First-principles data

According to DFT (LDA), ordered Ta0.75Nb0.25Pt (Fmm2) (remark: doubtful: it includes the strain energy of another functional's geometry) has an energy of mixing from NbPt and TaPt in the Pmma structure of -2.455 meV/atom.